First-principles data

With SevenNet-l3i5 (machine-learned potential), we obtain for PbZn2O3 in Immm a modulus of rigidity (Hill average) of 38.45 GPa, a VRH-averaged elastic modulus E of 104.2 GPa, a νH of 0.355, a polycrystalline longitudinal elastic wave velocity vl of 4.596 km/s, a transverse acoustic velocity vT in polycrystalline form of 2.179 km/s and an elastic-constant Debye temperature TD of 308.9 K.